Calculated properties

4H-SiC in P63mc, C on Si's site next to Mg on Si's site, 4H polytype, charge -1, spin 1/2, on the quasi-cubic site of Si and the quasi-cubic site of Si, about C1 symmetry, nucleus: C with 1 C at 1.67 Å and 3 Si at 1.92 to 1.94 Å, 2.5 Å from the atom with the most spin by r²SCAN on HSE06 geometries => integrated spin magnetization in the atom's Voronoi volume 0.070 electrons
baddeleyite-type HfO2, complex of Si incorporated on the Hf sublattice and Nb incorporated on the Hf sublattice, charge 0, spin 1/2, about C1 symmetry, nucleus: Hf with 7 O at 2.09 to 2.25 Å, 3.44 Å from the atom with the most spin by r²SCAN on HSE06 geometries => integrated spin magnetization in the atom's Voronoi volume 0.008 electrons